Calculated properties

With PBEsol, we obtain for Al<sub>2</sub>Ga<sub>2</sub>P<sub>3</sub>As [Pm] (under 1.5 GPa) a longest distance from Ga to its first shell of neighbours of 2.431 Å and a change in volume of -1.748 %.